[rev-vdW-DF2] the reaction SiH3N(CH3)2* → N(CH3)2* + SiH3* on Si-terminated tetragonal MoSi2(112) precovered with 6.5 Br per nm², 1.24 nm² cell (remark: the layer has a lower arrangement that the search missed; the barrier may be too high, as the path starts above the reactants' lowest state; the surface itself rearranges): N-Si distance in the transition state (breaking bond) = 2.35 Å, magnitude of the transition state's imaginary frequency (rigid slab) = 188 cm-1, net Bader charge on the adsorbate in the transition state = -0.42 e, zero-point correction to the forward barrier = -0.07 eV
[rev-vdW-DF2] adsorbed SiN(CH3)2 reacting with adsorbed H to give adsorbed HN(CH3)2 and adsorbed Si on Si-terminated HfSi(210) (axes b < c < a): N-Si distance in the transition state (breaking bond) = 2.06 Å, N-H distance in the transition state (forming bond) = 1.34 Å, magnitude of the transition state's imaginary frequency (rigid slab) = 1109 cm-1, net Bader charge on the adsorbate in the transition state = -0.31 e, zero-point correction to the forward barrier = -0.03 eV
[rev-vdW-DF2] SiI3N(C(CH3)(NCH(CH3)2))(CH(CH3)2)* → iPr-amd* + SiI3* on the Co/Si-terminated CoSi2(110) surface, iPr-amd: N,N'-diisopropylacetamidinate: N-Si distance in the transition state (breaking bond) = 2.93 Å, magnitude of the transition state's imaginary frequency (rigid slab) = 28 cm-1, net Bader charge on the adsorbate in the transition state = -0.98 e, zero-point correction to the forward barrier = -0.08 eV